[WC] Sr2LiAuIn4 (space group Amm2): volume = 25.4 Å³ per atom
[rev-vdW-DF2] AgGaP2SeS5 (space group P1): formation energy = -0.36 eV per atom
[HSE06@PBE] Na4SrTe2F2 (space group P4/mmm), at 4 GPa: theoretical band gap = 0.88 eV
[SevenNet-l3i5 (machine-learned potential)] Li2PbCrO4 (space group I-42m): volume = 12.5 Å³ per atom
[r2SCAN meta-GGA] Hf2Pt3Si4 (space group P-3m1): density = 10.82 g/cm³, mean distance to the nearest neighbour = 2.506 Å, lattice constant a = 4.239 Å, lattice constant c = 10.40 Å, mean distance from the Pt site to its first shell of neighbours = 2.556 Å
[DFT (PBEsol)] HfFeNi6 (space group P4/mmm), under uniaxial strain of -1% in the [001] direction: lattice constant a = 5.118 Å, lattice constant c = 3.517 Å, density = 10.57 g/cm³, mean distance to the nearest neighbour = 2.480 Å, shortest distance from Hf to its first shell of neighbours = 2.559 Å, longest distance from Hf to its first shell of neighbours = 2.583 Å
[DFT (PBEsol)] Ga2Ge2Te7 (space group C2/m): volume = 36.1 Å³ per atom
[r2SCAN meta-GGA] D03 Fe3Si: net magnetic moment = 1.70 μB per atom [experiment: saturation moment per atom 1.27 μB (D0_3, 6.5 K, bulk, prepared at 800 C)]
[HSE06 hybrid DFT] Ta2TiSiC4 (space group P3m1): volume = 12.8 Å³ per atom
[HSE06 hybrid DFT] Au8In (space group I4/mmm): theoretical band gap = 0.00 eV
[DFT (PBEsol)] Fe5CoAl2 (space group Pbam): volume = 11.5 Å³ per atom
[HSE06 hybrid DFT] Li2AgTaSe2S2 (space group Fmm2) (remark: doubtful): hole mass (harmonic mean over directions) = 1.101 m_e
[rVV10] ordered Hf0.5Zr0.5SnSe4 (space group P-1): volume = 27.1 Å³ per atom
[DFT (PBEsol)] ScAuSn (space group P-6m2) (remark: without LO-TO splitting): highest zone-center phonon frequency = 197 cm⁻¹
[r2SCAN meta-GGA] La2SSe2 (space group C2/m) (remark: doubtful): mean electron effective mass = 0.64 electron masses
[DFT (PBEsol)] CaZrO3 (space group P4/mbm): formation energy = -3.35 eV per atom [experiment: CaZrO3 (perovskite, Pnma): formation enthalpy -1766.9 kJ/mol (298.15 K)]